Calculated properties

Q: What does r2SCAN+rVV10 give for CO on fluorinated α-Al<sub>2</sub>O<sub>3</sub>(1-102) (8.2 terminal and 8.2 bridging F per nm²) (non-dissociative adsorption, θ = 0.82 nm⁻²) (remark: the surface is metastable, as it has a lower form)?
A: The shortest nonbonded distance from adsorbate C to surface F is 2.84 Å and the largest change in C-O bond length on adsorption is -0.002 Å.